First-principles data

1. Ag3AlB8 (space group P6/mmm), on the lattice of Mg3AlB8: SG4 density of states within about 0.4 eV of the Fermi level 0.236 states/eV per atom
2. ordered Hf1.5Ti0.5BiAs (space group P-3m1, #164), P-3m1 order with 0% unlike pairs: r²SCAN+SOC density of states within about 0.4 eV of the Fermi level 0.340 states/eV per atom